Computed values

| compound | space group | case | functional | result |
|---|---|---|---|---|
| InGaAsSb | R3m, rhombohedral | at 4 GPa | PET-OMat-S (machine-learned potential) | lowest optical phonon frequency at Γ (imaginary shown as negative) 33.35 cm⁻¹ |
| Cs2PtF6 | P-3m1, trigonal | - | hybrid DFT (HSE06) | calculated lowest direct band-gap energy E_dir 4.810 eV |